Calculations on In$_8$Te$_3$Se$_3$S$_2$ [P3m1] (strained +4.5% in shear between [1$\bar{1}$00] and [0001]) with PBE+D3(BJ) yield an energy difference ΔE with respect to the unstrained lattice of 1.611 meV/atom and a shearing stress of 0.312 GPa.